* ZrTaReMoS8 (Pmm2): rVV10 formation energy -1.0 eV/atom
* BaCaAsH (P63mc): MACE-MPA-0 (machine-learned potential) (remark: without LO-TO splitting) highest Γ-point phonon frequency 891 cm⁻¹
* Sr3LaTa2Fe2O12 (P1), FM: r2SCAN meta-GGA atomic volume 13 A^3/atom
* cubic perovskite LaCuO3, P = 4 GPa: PBEsol+DMFT theoretical Eg 0.0 eV
* VSn2O6 (P42/mnm): HSE06 hybrid DFT (remark: not the ground state) net magnetization 0.1 μB per atom
* Ga2SiO5 (Pnma), at 3 GPa: MACE-MPA-0 (machine-learned potential) atomic volume 11 A^3/atom
* C18H4I4N4S4 (P-1), P = 2 GPa: r2SCAN+rVV10 atomic volume 14 A^3/atom
* wurtzite magnesium selenide, -1.5% strain applied along the [1-100] axis: PET-MAD-S 1.6 (machine-learned potential) atomic volume 26 A^3/atom